DFT results

1. TaVTe8 (P422), +3.6% biaxial strain in the (110) plane: SCAN net magnetization 0.11 Bohr magnetons per atom
2. Fe2MgO4 (I41/amd, no. 141), biaxial ε_∥ = +1.6%, (100) plane: GGA-PBEsol net magnetization 0.01 Bohr magnetons per atom [lab value: unstrained Fe2MgO4 (spinel, Fd-3m): saturation moment per atom 0.157 μB (0 K)]